crystal & space group & functional & result \\
\hline
C2 Cr3 Ga1 & P6$_{3}$/mmc & r2SCAN meta-GGA & maximum ρλ over the transport axes 30.4 ×10⁻¹⁶ Ω m²; transport spin polarization P$_{t}$ 41 % \\
Nb1 Pd1 Ti1 Zn1 & P4mm & r2SCAN meta-GGA & maximum ρλ over the transport axes 19.1 ×10⁻¹⁶ Ω m²; transport spin polarization P$_{t}$ 14 % \\
Ca8 Mg1 N4 & I4/m & r2SCAN meta-GGA & maximum ρλ over the transport axes 580 ×10⁻¹⁶ Ω m²; transport spin polarization P$_{t}$ -5 % \\
ordered Ta$_{0.5}$Nb$_{0.5}$Al & P4/mmm & r2SCAN meta-GGA & maximum ρλ over the transport axes 16.1 ×10⁻¹⁶ Ω m² \\
InAl2Ge2 & P-3m1 & r2SCAN meta-GGA & maximum ρλ over the transport axes 17.7 ×10⁻¹⁶ Ω m² \\
Co1 P1 Sr1 & P4/nmm & r²SCAN+rVV10 & maximum ρλ over the transport axes 49.0 ×10⁻¹⁶ Ω m²; transport spin polarization P$_{t}$ 39 % \\
Ba2Zn4In3Ge & P-4m2 & r2SCAN meta-GGA & maximum ρλ over the transport axes 36.5 ×10⁻¹⁶ Ω m² \\
Nb1 Ru1 & P4/mmm & r2SCAN meta-GGA & maximum ρλ over the transport axes 5.85 ×10⁻¹⁶ Ω m² \\
Au6 Cu5 Sb1 & P2/m & r2SCAN meta-GGA & maximum ρλ over the transport axes 14.3 ×10⁻¹⁶ Ω m² \\
HfTi2Ge & Cmcm & r2SCAN meta-GGA & maximum ρλ over the transport axes 53.8 ×10⁻¹⁶ Ω m² \\
As3 Ba2 Ga1 Pd4 & P$\bar{4}$m2 & r2SCAN meta-GGA & maximum ρλ over the transport axes 42.1 ×10⁻¹⁶ Ω m² \\
La2Ni & C2/m & r2SCAN meta-GGA & maximum ρλ over the transport axes 31.6 ×10⁻¹⁶ Ω m²; transport spin polarization P$_{t}$ -10 % \\